DFT results

[rev-vdW-DF2] Al(CH3CH(CH2)CH3)(Cp)* decomposition to Al(Cp)* and CH3CH(CH2)CH3* on NiAl(110) (Al/Ni-terminated) (remark: this method puts whole depositions too far uphill): reaction energy at infinite separation of the adsorbed species = -0.07 eV
[r²SCAN] amorphous SiO2 with one added Li atom, q = +1 e, Fermi level in mid-gap, arithmetic mean over the global-minimum sites of the cells (remark: not checked against measurements; a learned potential made the glass): E_sol vs. bulk Li = -1.76 eV, E_sol (ref. free Li atom) = -3.34 eV